Simulation summary

Crystal & Theory & Remark & Result \\
\hline
LaSiOxNy glass (La:Si = 65:35, O:N = 80:20) & HSE & a learned potential made the glass & calculated bandgap with tail states 4.27 eV \\
Si0.52Y0.35Al0.13O1.76 glass & r2SCAN with HSE06's shift & a learned potential made the glass & calculated optical band gap Eg from the Tauc plot 6.34 eV; refractive index at a wavelength of 633 nm 1.711 \\
Al0.47Mg0.29Ta0.24O1.595 glass & a learned potential & - & mass density ρm 4.665 g/cm³; number density (ρN) 82.20 atoms/nm³; mean cationic coordination number 4.918 \\
Ge6Sb32Se50Te12 glass & r2SCAN with HSE06's shift & a learned potential made the glass & refractive index at a wavelength of 1550 nm 3.339 \\
Al0.63Sr0.21K0.16O1.235 glass & r²SCAN & a learned potential made the glass & static relative permittivity 8.57 \\
SiYAlOxNy glass (Si:Y:Al = 68:20:12, O:N = 40:60) & r2SCAN with HSE06's shift & a learned potential made the glass & calculated optical band gap Eg from the Tauc plot 4.55 eV; refractive index at a wavelength of 633 nm 1.944 \\
As29S60Sb11 glass & a learned potential & - & mass density ρm 3.257 g/cm³; number density (ρN) 36.08 atoms/nm³; average number of nearest neighbors per atom 2.416 \\
amorphous Si83B17 oxynitride with 52% N & r2SCAN+rVV10 & a learned potential made the glass & material density 2.693 g/cm³; E-modulus 159 GPa; mean cationic coordination number ⟨CN⟩ 3.85; average nearest-neighbor bond length 1.660 Å; formation energy -1.81 eV per atom \\
glassy B40Cu20Mo7Zr33 & r²SCAN & a learned potential made the glass & material density 6.674 g/cm³; average number of nearest neighbors per atom 10.8; average nearest-neighbor bond length 2.611 Å; formation energy -0.296 eV per atom \\
ZrLaOxNy glass (Zr:La = 62:38, O:N = 50:50) & r2SCAN+rVV10 & a learned potential made the glass & material density 5.815 g/cm³; E-modulus 111 GPa; mean cationic coordination number ⟨CN⟩ 5.79; average nearest-neighbor bond length 2.298 Å; formation energy -2.63 eV per atom \\
As8S32Te60 glass & r2SCAN+rVV10 & a learned potential made the glass & material density 4.791 g/cm³; E-modulus 18.3 GPa; average number of nearest neighbors per atom 2.27; average nearest-neighbor bond length 2.596 Å; formation energy 0.0976 eV per atom \\
Si0.65Y0.27Al0.08O1.825 glass & r2SCAN+rVV10 & a learned potential made the glass & material density 3.181 g/cm³; E-modulus 80.0 GPa; mean cationic coordination number ⟨CN⟩ 4.66; average nearest-neighbor bond length 1.895 Å; formation energy -3.21 eV per atom \\
SiCaOxNy glass (Si:Ca = 90:10, O:N = 85:15) & r2SCAN+rVV10 & a learned potential made the glass & material density 2.538 g/cm³; E-modulus 86.9 GPa; mean cationic coordination number ⟨CN⟩ 4.19; average nearest-neighbor bond length 1.765 Å; formation energy -2.66 eV per atom \\
S39Sb5Te56 glass & r2SCAN+rVV10 & a learned potential made the glass & material density 4.682 g/cm³; E-modulus 17.1 GPa; average number of nearest neighbors per atom 2.22; average nearest-neighbor bond length 2.583 Å; formation energy 0.0971 eV per atom \\
Zn0.63W0.2Ga0.17O1.485 glass & r2SCAN with HSE06's shift & a learned potential made the glass & refractive index at a wavelength of 633 nm 1.969 \\
Ge18Se76Si6 glass & a learned potential & - & mass density ρm 3.737 g/cm³; number density (ρN) 30.10 atoms/nm³; average number of nearest neighbors per atom 2.483 \\
Hf0.81Lu0.19O1.905 glass & r2SCAN with HSE06's shift & a learned potential made the glass & calculated optical band gap Eg from the Tauc plot 5.48 eV; refractive index at a wavelength of 633 nm 2.070 \\
amorphous Ge20Sb12Se68 & r2SCAN with HSE06's shift & a learned potential made the glass; this method failed a lab check: Tauc gap, between like materials & calculated optical band gap Eg from the Tauc plot 1.57 eV \\
amorphous Sb18Ge7Se50Te25 & r2SCAN+rVV10 & a learned potential made the glass & material density 5.074 g/cm³; E-modulus 18.1 GPa; average number of nearest neighbors per atom 2.43; average nearest-neighbor bond length 2.603 Å; formation energy -0.0873 eV per atom \\
Si0.85Al0.15O1.925 glass & r²SCAN & a learned potential made the glass & static relative permittivity 4.20 \\
Ge15Si20Te65 glass & HSE & a learned potential made the glass & calculated electronic gap not counting tail states 1.57 eV \\
Ge0.44Hf0.25Zr0.2Si0.11O2 glass & r2SCAN+rVV10 & a learned potential made the glass & material density 5.371 g/cm³; E-modulus 88.8 GPa; mean cationic coordination number ⟨CN⟩ 5.11; average nearest-neighbor bond length 1.940 Å; formation energy -2.71 eV per atom \\
As27Se35Si8Te30 glass & r2SCAN with HSE06's shift & a learned potential made the glass; this method failed a lab check: Tauc gap, between like materials & calculated optical band gap Eg from the Tauc plot 1.05 eV \\
Zr0.59Nb0.23Bi0.18O2.025 glass & r2SCAN+rVV10 & a learned potential made the glass & material density 5.933 g/cm³; E-modulus 110 GPa; mean cationic coordination number ⟨CN⟩ 6.25; average nearest-neighbor bond length 2.135 Å; formation energy -3.10 eV per atom \\
Ge20S48Sb5Te27 glass & r2SCAN+rVV10 & a learned potential made the glass & material density 3.828 g/cm³; E-modulus 16.1 GPa; average number of nearest neighbors per atom 2.48; average nearest-neighbor bond length 2.392 Å; formation energy -0.152 eV per atom \\
Hf0.54Nb0.36Y0.1O2.13 glass & r2SCAN+rVV10 & a learned potential made the glass & material density 7.085 g/cm³; E-modulus 127 GPa; mean cationic coordination number ⟨CN⟩ 6.15; average nearest-neighbor bond length 2.087 Å; formation energy -3.41 eV per atom \\
amorphous Al55Ta45 oxide & r²SCAN & a learned potential made the glass & calculated bandgap with tail states 3.90 eV \\
SiYOxNy glass (Si:Y = 70:30, O:N = 30:70) & r2SCAN with HSE06's shift & a learned potential made the glass & calculated optical band gap Eg from the Tauc plot 4.19 eV; refractive index at a wavelength of 633 nm 2.047 \\
AlCaSrSiOxNy glass (Al:Ca:Sr:Si = 46:25:22:7, O:N = 65:35) & r2SCAN+rVV10 & a learned potential made the glass & material density 3.374 g/cm³; E-modulus 101 GPa; mean cationic coordination number ⟨CN⟩ 4.87; average nearest-neighbor bond length 2.205 Å; formation energy -2.50 eV per atom \\
Ge18Sb20Se62 glass & r2SCAN with HSE06's shift & a learned potential made the glass; this method failed a lab check: Tauc gap, between like materials & calculated optical band gap Eg from the Tauc plot 1.59 eV \\
amorphous Si61Y39 oxynitride with 30% N & r2SCAN with HSE06's shift & a learned potential made the glass & calculated optical band gap Eg from the Tauc plot 4.78 eV; refractive index at a wavelength of 633 nm 1.872 \\
amorphous Si5Se58S37 & r2SCAN with HSE06's shift & a learned potential made the glass; this method failed a lab check: Tauc gap, between like materials & calculated optical band gap Eg from the Tauc plot 1.79 eV \\